crystal; space group; system; method; remark; result
TaVIr2; I-4m2, tetragonal; -; HSE06; without LO-TO splitting; top zone-centre optical mode 288 cm-1
InSi5; P4/mmm, tetragonal; -; PET-OMAD-S (machine-learned potential); -; "Hill shear modulus 16.25 GPa; VRH-averaged elastic modulus E 45.33 GPa; stiffness matrix element C11 105.0 GPa; stiffness matrix element C12 49.73 GPa; stiffness matrix element C13 55.93 GPa; stiffness matrix element C33 118.0 GPa"
Zr2PdCu2; I4/mmm, tetragonal; -; AM05; -; D(E) averaged from about 0.2 eV below to about 0.2 eV above E_F 0.841 states/eV per atom
Fr2AgAsCl6; Fm-3m; -; PET-MAD-S 1.6+D3(BJ) (machine-learned potential); -; bulk modulus 36 GPa
RuCu3; Cmmm; -; vdW-DF2; doubtful; Fermi-surface average of v_F 5.152 10⁵ m/s
ordered Mg0.5Zn1.5GeO4; Cm, monoclinic; -; r²SCAN; -; cell volume per atom 9.6 Å³ per atom
ordered SnS0.5Se1.25Te0.25; P3m1, trigonal; -; HSE06; -; calculated electronic band gap 0.00 eV
La2Ag3AuSi4; C222; at 4.5 GPa; r²SCAN; without LO-TO splitting; top zone-centre optical mode 454 cm-1